DFT results

We ran r2SCAN meta-GGA on Cu1 Mg2 Pt3 (Cmmm) and found that its average QTAIM charge of Mg is 1.63 e, its average QTAIM charge of Pt is -1.15 e and its average QTAIM charge of Cu is 0.19 e.

We ran r2SCAN meta-GGA on Bi3 In1 Mo2 O12 (C2/c) and found that its average QTAIM charge of Bi is 2.06 e, its average QTAIM charge of In is 1.98 e, its average QTAIM charge of Mo is 2.73 e and its average QTAIM charge of O is -1.13 e.